DFT results

ZrSi2-type hafnium disilicide was studied in SOGGA, where its calculated bandgap equals 0.00 eV. As measured, it has a band gap of 0 eV (metallic, no gap).

Within PET-OMat-S (machine-learned potential), Fe6CoNi3 (space group Amm2) is found to have a formation energy from the elements of -0.01 eV/atom.

Within MACE-MPA-0 (machine-learned potential), TaMo3Ru4Au4 (space group Imm2) is found to have a formation energy from the elements of 0.14 eV/atom.

Sn2Sc2Te5 (space group P-3m1) was studied in rVV10, where its V/N equals 32.3 A^3/atom.